According to HSE06, InGa<sub>3</sub>As<sub>4</sub> (space group Pmm2) (-1% biaxial strain parallel to (010)) (remark: without LO-TO splitting) has a highest phonon wavenumber at q = 0 (without LO–TO splitting) of 271 1/cm.